Calculations on the ligand transfer O* + CF4 → O-CF3* + F*, which hands F to a top Hf atom (originally bonded to 5 O) on amorphous HfO2 with an unpassivated surface (surface unit cell of 1.19 nm²) with r2SCAN+rVV10 (remark: one patch of a glass that a learned potential made) yield an interatomic F-Hf distance in the activated complex (bond made by the reaction) of 2.02 Å, an interatomic C-O distance in the activated complex (bond made by the reaction) of 2.39 Å, a C-F separation at the saddle point (bond broken in the reaction) of 2.04 Å and a lower limit of the imaginary vibrational frequency at the transition state of 270 cm^-1.